1. YAg2BiS4 (space group P2/m): DFT-r2SCAN elastic constant (C46) -9.7 GPa
2. tetragonal Ge2 Mg1 Pt1 Sr1 (space group I4̄m2, #119): DFT-r2SCAN elastic constant (C11) 138 GPa, elastic constant (C12) 38.3 GPa, elastic constant (C13) 53.0 GPa, elastic constant (C33) 151 GPa, elastic constant (C44) 55.5 GPa, elastic constant (C66) 38.9 GPa
3. hexagonal Al5 La3 Ni1 (space group P6̄2m, #189): DFT-r2SCAN elastic constant (C11) 94.2 GPa, elastic constant (C12) 43.5 GPa, elastic constant (C13) 49.6 GPa, elastic constant (C33) 104 GPa, elastic constant (C44) 63.6 GPa
4. rhombohedral Ca1 Mg2 O6 Te1 (space group R3, #146): DFT-r2SCAN elastic constant (C11) 246 GPa, elastic constant (C12) 101 GPa, elastic constant (C13) 74.8 GPa, elastic constant (C33) 223 GPa, elastic constant (C44) 70.1 GPa, elastic constant (C14) 6.0 GPa